DFT results

## V6NbMo (Amm2, No. 38)
HSE06 results
remark: doubtful: it includes the strain energy of another functional's geometry
formation enthalpy: 0.0 eV atom⁻¹

## ordered In0.5Al0.5P0.25As0.75 (P3m1, No. 156), +2.4% equibiaxial strain in (10-10)
PET-MAD-S 1.6 (machine-learned potential) results
lowest zone-centre optic mode frequency (negative when imaginary): 44.62 cm^-1

## FrNa2I2Br (Cm)
r2SCAN+SOC results
remark: doubtful: it includes the strain energy of another functional's geometry
formation enthalpy: -1.7 eV atom⁻¹

## Ga3BP3As (Amm2)
PET-OMat-S (machine-learned potential) results
lowest zone-centre optic mode frequency (negative when imaginary): 69.88 cm^-1

## Ti5Mo3 (Pmm2, No. 25)
r2SCAN+SOC results
near-Fermi-level density of states (DOS, window half-width ≈ 0.2 eV): 1.391 states/eV per atom

## Cs5AuCl4 (I4/mmm, No. 139), using the Cs5AuBr4 cell parameters
r²SCAN results
remark: without LO-TO splitting
highest optical phonon frequency at Γ: 120 cm^-1

## Co4NiAu (P4/mmm, No. 123)
HSE06 results
formation enthalpy: -0.1 eV atom⁻¹

## hexagonal mercuric oxide
rev-vdW-DF2 results
phonon thermal conductivity perpendicular to the c-axis at 300 K: 1.211 W/m-K